At the r2SCAN level, Ni5 Ta1 [No. 65] (under biaxial strain of -2.25% in the (001) plane, other dimensions fixed) shows a density of states within about 0.2 eV of the Fermi level of 0.747 states/eV per atom, an energy relative to the unstrained cell of 19.95 meV/atom and a mean in-plane stress, positive in tension of -13.10 GPa.
At the HSE06 level, Co2 La1 Si2 Zr1 [No. 164] ((0001) in-plane biaxial strain of -3%) shows a density of states within about 0.2 eV of the Fermi level of 0.621 states/eV per atom, an energy relative to the unstrained cell of 25.69 meV/atom and a mean in-plane stress, positive in tension of -7.732 GPa.